Calculated properties

B2 P1 Sb1 (Pmc2_1) by r²SCAN → formation energy 0.02 eV/atom
Ge4 Ni1 Pt3 Ti4 (R3m) by PBEsol (remark: doubtful) → lattice thermal conductivity along the c axis at 300 K 10.89 W/(m K)
Ge3 Si2 Sn1 (Imm2) by sX-LDA → theoretical band gap 0.41 eV
Mn5 Ni1 (P-62m) by HSE06 → volume 10.1 Å³/atom